compound  symmetry  system  functional  remark  result
amorphous SiO2 surface with 1.4 free OH/nm²  -  etch step (*O)3Si(OH) + HCl(g) → (*O)2SiCl(OH) + *OH (HCl breaking the Si-O back bond), at the Si that starts bonded to O at 1.62, O at 1.63, O at 1.65 and O at 1.66 Å, whose 1.66 Å bond breaks, 1.45 nm² cell  transition-state theory on RPBE//r2SCAN+rVV10  r2SCAN+rVV10 missed its lab check on barriers; one patch of a glass that a learned potential made; one site of one small amorphous model; the surface is metastable, as it has a lower form  log10 of the reaction rate per free site in s⁻¹ from the gas phase at 1 Torr and 25 °C -13.7; log10 of the reaction rate per free site in s⁻¹ from the gas phase at 1 Torr and 250 °C -6.8; log10 of the reaction rate per free site in s⁻¹ from the gas phase at 1 Torr and 600 °C -3.0
Y-substituted polar orthorhombic HfO2 with Y on 6.25% of cation sites and 1.56% of the O sites vacant to compensate it  -  (111) film at 0% biaxial strain, one quasi-random Hf30Y2O63 cell, uniform polarization reversal with the polar and spacer layers swapping roles  PBEsol  the same calculation in r2SCAN+rVV10 missed its lab check; real films switch at far lower fields  intrinsic E_c from the steepest slope of the path (forward) 13.7 MV/cm; intrinsic coercive field from the maximum slope of the switching path, backward 11.1 MV/cm
B on Si's site with added H near the interface of HfO2/SiO2 on Si0.75Ge0.25(001) strained to Si  -  7.3 Å into the Si0.75Ge0.25 from interface 1, the upper (001) face of Si0.75Ge0.25 against SiO2  r2SCAN  one site in one model; one charge is only metastable; the passivant doesn't stay bonded at the defect; the same calculation in HSE06 missed its lab check  thermodynamic charge-state transition energy (0/-2) from the valence band top of Si0.75Ge0.25 0.87 eV; thermodynamic charge-state transition energy (-1/-2) from the valence band top of Si0.75Ge0.25 0.87 eV
Be-doped antipolar orthorhombic Pbca HfO2 with 3.12% Be on the cation sites and 1.56% charge-compensating O vacancies on the O sites  -  clamped to the polar phase's (111) plane at 0% biaxial strain, in its own lowest orientation, one quasi-random Hf31BeO63 cell  r2SCAN+rVV10  -  cell volume divided by the number of cation sites 32.95 Å³; mean of the two in-plane normal stresses (positive in tension) 1.1 GPa
tetragonal ordered Mg0.5Zn0.5Se  P-4m2  bismuth atom occupying a magnesium lattice site (BiMg), an ordered alloy  DD-RSH-CAM  a lower state may be missing  ZPL (h⁺ capture at q = 0) 2.72 eV; lattice reorganization energy λ (h⁺ capture, initial q = 0) 0.82 eV; mean phonon energy E_ph for capture of a hole by the 0 charge state 16 meV; lower-bound Huang-Rhys factor for capture of a hole by the defect with charge 0 51.1; classical hole capture barrier (q = 0) 1.09 eV; E_em (radiative h⁺ capture, initial charge 0) 1.90 eV
adsorbed CHOH on Rh(211) (cyclopentadienyl precoverage 1.7 nm⁻²)  -  1.78 nm² cell  RPBE//rev-vdW-DF2  the same calculation in rev-vdW-DF2 missed its lab check on clean surfaces; the search may have missed a lower arrangement of the layer  formation energy relative to CH4(g), H2O(g) and H2(g) 1.41 eV
an extra Ni atom in amorphous SiOₓ with x = 1.5  -  charge 0, mean over cells  PBEsol on r2SCAN geometries  not checked against measurements; the glass is a bond-switching model  energy barrier to migrate 10 Å from the most stable site 1.80 eV
SiO2/4H-SiC(1-100) interface  -  O atom (bonded to 2 Si at 1.61 to 1.62 Å with an angle of 146°; 5.2 Å from the defect's centre; 6.0 Å into the amorphous SiO2 from the other interface) at an O vacancy (charge 0; 4.6 Å into the amorphous SiO2 from the interface) in a stack  HSE06  one small model of the interface  O IAO charge (ground state) -0.93 e
B2H6 adsorbed on silicon (100)-(2×1) terminated with one F per dimer atom  -  coverage 0.85 per nm², intact  r2SCAN+rVV10  not checked against measurements  adsorption energy E_ads (negative = exothermic) -0.26 eV
ferroelectric o-phase (Pca21) Hf0.5Zr0.5O2 (001) layer between two grounded W (110) contacts  -  8 cation planes thick, ordered alloy, bcc W strained to fit the film, abrupt single-domain model, polarization counted from cubic fluorite, with Ru in place of the metal of the electrode's first plane at its top interface, polarized away from the top interface  HSE06 band edges on the r2SCAN+rVV10 line-up  this method missed its lab check  n-type Schottky barrier with polarisation pointing away from the interface 2.38 eV; electron SBH at the interface on the head side of the polarization vector 2.47 eV; E_F − E_V at the interface that the polarisation points away from 3.38 eV; hole barrier height for polarization directed toward the interface 3.30 eV
reaction CoCp(CO)2* → CoCp(CO)* + CO* on Si-terminated CoSi2(111) precovered with 8.1 Cl per nm²  -  1.49 nm² cell  rev-vdW-DF2  this method missed its lab check on clean surfaces' barriers; the surface itself rearranges; it binds differently on the clean surface  change in transition-state energy from the clean surface, with both energies relative to the gas 1.54 eV
CH2CCH2* → CH2CCH* + H* on Hf/N-terminated HfN(100)  -  -  harmonic transition-state theory on RPBE//rev-vdW-DF2  -  decadic logarithm of the forward rate coefficient in s⁻¹ at 200 °C 2.3; decadic logarithm of the forward rate coefficient in s⁻¹ at 300 °C 4.3; decadic logarithm of the forward rate coefficient in s⁻¹ at 400 °C 5.7; log10 of the reverse rate constant in s⁻¹ at 300 °C, per site at unit coverages 3.1; log10 of the reactive sticking coefficient at 300 °C -2.3